Simulation summary

| compound | case | method | remark | charge-state -2 relaxation volume, Fermi level pinned to the valence band edge [Å^3] | relaxation volume for q = -2, E_F at the CBM [Å^3] | slope of defect formation energy vs. (001) biaxial tensile strain, charge state -2, Fermi level at VBM [meV/%] | lowest slope of formation energy vs. tensile strain among defect orientations, uniaxial stress along [100], charge -2, Fermi level at the valence band maximum [meV/%] | maximum strain derivative of the defect formation energy over orientations, uniaxial tension along [100], charge state -2, Fermi level at the VBM [meV/%] |
|---|---|---|---|---|---|---|---|---|
| 4H-SiC | silicon self-interstitial, lowest-energy structure taken separately for each charge | hybrid DFT (HSE06) | not checked against measurements | 21.2 | 20.4 | -531 | -314 | -62 |